optB88-vdW//rev-vdW-DF2 predicts that the surface reaction AlHI* → AlH* + I* over θ-CuAl2(101) (Al/Cu termination) (remark: this method puts whole depositions too far uphill) has a reaction energy (each species adsorbed separately) of -0.03 eV.